Calculated properties

Ni$_5$Au$_3$ [I4/mmm, no. 139], -3% biaxial strain in the (110) plane
functional: EAM (force field)
energy relative to the unstrained cell: 11.27 meV/atom
mean in-plane stress, positive in tension: -4.984 GPa

TaMoW2 [P2/m]
functional: DFT (PBEsol)
mean distance from the Mo site to its 8 nearest neighbours: 2.744 Å

FeMnSSe [R3m, no. 160], -2.4% biaxial strain in the (10-10) plane
functional: MACE-MPA-0 (machine-learned potential)
energy relative to the unstrained cell: 5.680 meV/atom
mean in-plane stress, positive in tension: -1.963 GPa

cubic CsPbF$_3$, +1.5% biaxial strain in the (001) plane
functional: DFT (PBE)
density: 5.475 g/cm³
mean distance to the nearest neighbour: 2.664 Å
shortest distance from Cs to its first shell of neighbours: 3.480 Å
longest distance from Cs to its first shell of neighbours: 3.517 Å
strain normal to the (001) plane: -0.657 %
experiment: unstrained CsPbF3 (Pm-3m): density 6 g/cm³